| Formula | Space group | System | Functional | Density of states within about 0.4 eV of the Fermi level [states/eV per atom] |
|---|---|---|---|---|
| monoclinic In6GaTe4Se3 | Cm | P at the Se position (P(Se)) (site 3 of 3), substitution level 1/9 | MS0 | 0.375 |